First-principles data

| Crystal | Case | Functional | Remark | Distance from Mg to its nearest bonded O neighbour [Å] | Longest Mg–O bond length [Å] |
|---|---|---|---|---|---|
| bare MgO(100) surface | surface Mg atom (bonded to 5 O; 2.2 Å below the adsorbate-free surface's top heavy atom) beside intact adsorbed SiCl4, θ = 0.71 nm⁻² | r²SCAN+rVV10 | a bond of the surface opens | 2.03 | 2.07 |